Simulation summary

PET-MAD-S 1.6+D3(BJ) (machine-learned potential) gives tetragonal Cd₄BeS₅ (cadmium beryllium sulfide) (space group I4̄m2, No. 119) a shear modulus (VRH average) of 20.60 GPa, a Young's modulus (Voigt–Reuss–Hill average) of 56.10 GPa, a c11 of 97.82 GPa, a c12 of 37.91 GPa, a c13 of 60.80 GPa and a c33 of 99.52 GPa.